DFT results

compound & symmetry & theory & result \\
\hline
intermetallic YAg$_2$Sn$_2$ & I4/mmm & r2SCAN & shear elastic modulus 24.1 GPa; Young's modulus E 65.4 GPa; Poisson ratio 0.36; D$_{calc}$ 7.71 g/cm^3; K 75.6 GPa; universal anisotropy 0.31 \\
rubidium potassium ruthenium fluoride (Rb$_2$KRuF$_6$) & C2/m & r2SCAN & Ru–F nearest-neighbor distance 1.98 Å; K–F nearest-neighbor distance 2.51 Å; Rb–F nearest-neighbor distance 2.84 Å \\
Y3GeOS & P21/m & r2SCAN & real part of the dielectric function at 633 nm 5.6; imaginary part of the dielectric constant at a wavelength of 633 nm 8.2 \\
VSF3 & P21/c & r²SCAN+U shifted to the HSE06 gap & static refractive index n(0) 2.00; high-frequency dielectric constant 4.02; n(589 nm) 2.92; birefringence in the long-wavelength limit 0.209; birefringence (λ = 589 nm) 1.079; direct-transition absorption onset at α = 1 × 10⁴ cm⁻¹ 2.09 eV \\
intermetallic CuGa$_3$ & P4/mmm & r2SCAN & ω$_p$ 9.76 eV; v$_F$,rms 13.9 ×10⁵ m/s; resistivity–mean free path product (ρλ) 7.64 ×10⁻¹⁶ Ω m²; lowest plasma frequency ω$_p$ 8.02 eV; maximum plasma frequency 10.52 eV; electrical resistivity times electron mean free path (ρ·λ) for transport along the best axis 6.77 ×10⁻¹⁶ Ω m² \\
silver bromide (Ag$_3$Br$_4$) & I4$_1$/amd & r²SCAN+rVV10 & unscreened Drude plasma frequency ħω_p 1.94 eV; unscreened plasma energy (minimum over polarisation directions) 0.48 eV; lowest volume plasmon energy E$_p$ 14.11 eV; solar absorptivity of the opaque material 80 %; luminous transmittance T$_{lum}$ for a 10 nm thin film 91 %; hyperbolic window width 0.11 eV \\
intermetallic VGaAl$_2$ & I-4m2 & r2SCAN & magnitude of e²qQ/h at the Ga site 4.97 MHz; highest Ga NQR frequency 2.48 MHz \\
sodium tin telluride (Na$_2$Sn$_3$Te$_6$) & C2/m & r²SCAN+rVV10 & principal EFG component V$_{zz}$ at the Na site -0.31 ×10²¹ V/m²; sodium electric field gradient (EFG) asymmetry parameter 0.03; magnitude of e²qQ/h at the Na site 0.777 MHz; highest Na NQR frequency 0.388 MHz \\